{"compound": "Zr5Pt3C", "space_group": "P6_3/mcm", "method": "r²SCAN", "ρ_calc [g cm⁻³]": 10.93, "crystal binding energy relative to isolated atoms [eV per atom]": 6.91, "total density of states (TDOS) at EF [per eV per atom]": 0.85}